First-principles data

* Co2 Cu3 La1 (space group P6/mmm): r2SCAN meta-GGA shear elastic modulus 45 GPa, elastic modulus (E) 118 GPa
* In3 N4 Sc1 (space group P63mc): r2SCAN meta-GGA shear elastic modulus 52 GPa, elastic modulus (E) 139 GPa